Calculated properties

C8H10Mn3N8O10 in P21/c, monoclinic was studied in r²SCAN+rVV10, where its rate of change of the band gap with pressure equals -118 meV/GPa, its calculated hydrostatic deformation potential of the gap (dE_g/dlnV) equals 2.64 eV, its calculated direct band gap deformation potential ∂Eg,dir/∂ln V equals 2.62 eV, its d ln M/d ln V equals 0.01 and its bulk modulus −V(∂P/∂V) equals 22.4 GPa. Ba3OSeS in P21/m, monoclinic was studied in r²SCAN+rVV10, where its rate of change of the band gap with pressure equals 49.8 meV/GPa, its calculated hydrostatic deformation potential of the gap (dE_g/dlnV) equals -1.10 eV and its bulk modulus −V(∂P/∂V) equals 22.0 GPa. Within r²SCAN+U, MgCoFe4O8 in R3m, rhombohedral is found to have a rate of change of the band gap with pressure of -18.2 meV/GPa, a calculated hydrostatic deformation potential of the gap (dE_g/dlnV) of 3.32 eV, a calculated direct band gap deformation potential ∂Eg,dir/∂ln V of 1.39 eV, a d ln M/d ln V of 0.14 and a bulk modulus −V(∂P/∂V) of 182 GPa. KCoAsO4 in R-3, rhombohedral was studied in r²SCAN+U, where its rate of change of the band gap with pressure equals 20.5 meV/GPa, its calculated hydrostatic deformation potential of the gap (dE_g/dlnV) equals -1.37 eV, its calculated direct band gap deformation potential ∂Eg,dir/∂ln V equals -1.38 eV, its d ln M/d ln V equals 0.02 and its bulk modulus −V(∂P/∂V) equals 66.8 GPa.